[transition-state theory on HSE06-D3(BJ)//r2SCAN+rVV10] SiOCH, modeled as methylated amorphous SiO2 with 2.8 Si-CH3 and 1.4 OH per nm², tetrakis(dimethylamido)hafnium adsorbed on a full inhibitor layer of (dimethylamino)trimethylsilane (bound by SiMe3(NMe2) + H* → SiC3H9* + C2H7N; 0.7 per nm²), 1.45 nm² cell, gas at 10 Pa (remark: not checked against measurements; one patch of a glass that a learned potential made; the slab may have a lower form; with estimated vibrations): log10 θeq of the intact molecule at 250 °C, neglecting reactions = -6.9
[transition-state theory on rev-vdW-DF2//r2SCAN+rVV10] bare Ru(0001), AlCl3 adsorbed on a full inhibitor layer of (dimethylamino)trimethylsilane (bound by SiMe3(NMe2) → SiC5H14N* + ½ H2; 1.9 per nm²), less one molecule per cell,, 1.57 nm² cell, gas at 10 Pa (remark: not checked against measurements; with estimated vibrations): log10 θeq of the intact molecule at 250 °C, neglecting reactions = 0.0
[transition-state theory on r2SCAN+rVV10] bare (100) face of TiN, MoO2Cl2 adsorbed on a full inhibitor layer of acetylacetone (enol) (bound by Hacac → C5H7O2* + ½ H2; 3.4 per nm²), 1.78 nm² cell, gas at 10 Pa (remark: not checked against measurements; the adsorbed precursor is ionized, so this holds only at about one per cell; with estimated vibrations): log10 θeq of the intact molecule at 400 °C, neglecting reactions = -5.2
[transition-state theory on HSE06-D3(BJ)//r2SCAN+rVV10] OH-covered Cu2O(100) (5.6 bridging OH per nm²), a model for native Cu oxide, tricarbonyl(trimethylenemethane)ruthenium adsorbed on a full inhibitor layer of 3-hexyne (bound by hexyne + H* → C6H11*; 2.8 per nm²), less one molecule per cell,, 1.43 nm² cell, gas at 10 Pa (remark: not checked against measurements; with estimated vibrations): log10 θeq of the intact molecule at 250 °C, neglecting reactions = -5.8
[transition-state theory on rev-vdW-DF2//r2SCAN+rVV10] a-Si3N4 with 4.3 NH2/nm² and 4.3 NH/nm², trimethylaluminium adsorbed, 1.16 nm² cell, gas at 10 Pa (remark: not checked against measurements; one patch of a glass that a learned potential made; the slab has a lower form): log10 θeq of the intact molecule at 250 °C, neglecting reactions = -1.5
[transition-state theory on rev-vdW-DF2//r2SCAN+rVV10] clean Mo(110), MoCl5 adsorbed on a full inhibitor layer of trimethoxy(propyl)silane (bound by Si(nPr)(OMe)3 → SiC5H13O2* + CH2O* + ½ H2; 2.0 per nm²), 1.54 nm² cell, gas at 10 Pa (remark: not checked against measurements; the adsorbed precursor is ionized, so this holds only at about one per cell; with estimated vibrations): log10 θeq of the intact molecule at 400 °C, neglecting reactions = -0.7
[transition-state theory on rev-vdW-DF2//r2SCAN+rVV10] amorphous HfO2 surface with an OH density of 6.7 nm⁻², (cyclopentadienyl)tris(dimethylamido)hafnium adsorbed on a full inhibitor layer of iodoethane (bound by EtI → C2H5* + I*; 1.7 per nm²), less one molecule per cell,, 1.19 nm² cell, gas at 10 Pa (remark: not checked against measurements; one patch of a glass that a learned potential made; with estimated vibrations): log10 θeq of the intact molecule at 250 °C, neglecting reactions = -5.2
[transition-state theory on optB88-vdW//r2SCAN+rVV10] clean W(110), bis(cyclopentadienyl)dihydridomolybdenum adsorbed on a full inhibitor layer of acetylacetone (enol) (bound by Hacac → C5H7O2* + ½ H2; 2.7 per nm²), less one molecule per cell,, 1.48 nm² cell, gas at 10 Pa (remark: not checked against measurements; with estimated vibrations): log10 θeq of the intact molecule at 250 °C, neglecting reactions = 0.0
[transition-state theory on rev-vdW-DF2//r2SCAN+rVV10] clean Cu(111), HfI4 adsorbed on a full inhibitor layer of acetic acid (bound by AcOH → C2H3O2* + ½ H2; 6.7 per nm²), less one molecule per cell,, 1.48 nm² cell, gas at 10 Pa (remark: not checked against measurements; with estimated vibrations): log10 θeq of the intact molecule at 250 °C, neglecting reactions = -9.3
[transition-state theory on ωB97M-V//r2SCAN+rVV10] amorphous Al2O3 surface with an OH density of 7.2 nm⁻², MoO2Cl2 adsorbed on a full inhibitor layer of 1,2-ethanedithiol (bound by ethanedithiol + OH* → C2H5S2* + H2O; 2.7 per nm²), 1.11 nm² cell, gas at 10 Pa (remark: not checked against measurements; one patch of a glass that a learned potential made; the slab has a lower form; with estimated vibrations): log10 θeq of the intact molecule at 400 °C, neglecting reactions = -6.8
[transition-state theory on optB88-vdW//r2SCAN+rVV10] amorphous MoO3 with 4.1 OH per nm² (a model of molybdenum's native oxide), MoCl5 adsorbed, 1.46 nm² cell, gas at 10 Pa (remark: not checked against measurements; one patch of a glass that a learned potential made): log10 θeq of the intact molecule at 250 °C, neglecting reactions = -2.7
[transition-state theory on HSE06-D3(BJ)//r2SCAN+rVV10] amorphous Ta2O5 surface with an OH density of 4.7 nm⁻², bis(ethylcyclopentadienyl)ruthenium adsorbed on a full inhibitor layer of (dimethylamino)trimethylsilane (bound by SiMe3(NMe2) + H* → SiC3H9* + C2H7N; 3.9 per nm²), less one molecule per cell,, 1.27 nm² cell, gas at 10 Pa (remark: not checked against measurements; crowded by its periodic images; one patch of a glass that a learned potential made; the slab has a lower form; with estimated vibrations): log10 θeq of the intact molecule at 250 °C, neglecting reactions = -7.5
[transition-state theory on rev-vdW-DF2//r2SCAN+rVV10] amorphous TiO2 surface with an OH density of 4.1 nm⁻², MoO2Cl2 adsorbed on a full inhibitor layer of acetic acid (bound by AcOH + OH* → C2H3O2* + H2O; 4.1 per nm²), less one molecule per cell,, 1.46 nm² cell, gas at 10 Pa (remark: not checked against measurements; one patch of a glass that a learned potential made; with estimated vibrations): log10 θeq of the intact molecule at 400 °C, neglecting reactions = -8.1
[transition-state theory on optB88-vdW//r2SCAN+rVV10] hydroxylated monoclinic ZrO2(-111), with 4.5 bridging OH per nm², HfCl4 adsorbed on a full inhibitor layer of aniline (bound by aniline + OH* → C6H6N* + H2O; 2.3 per nm²), 1.33 nm² cell, gas at 10 Pa (remark: not checked against measurements; with estimated vibrations): log10 θeq of the intact molecule at 250 °C, neglecting reactions = -0.4